First-principles data

[RPBE//r²SCAN+rVV10] otherwise clean Si(001) surface in its 2×1 reconstruction under +1.5% in-plane strain, reaction H* + H* → H2(g) (recombinative desorption) at the two atoms of one dimer (Si-H and Si-H), 2.44 nm² surface cell (remark: not checked against measurements): energy change of reaction, final state = separated products = 1.70 eV, reaction energy to the adsorbed products, before desorption = 1.72 eV, desorption energy E_des (gaseous product) = -0.02 eV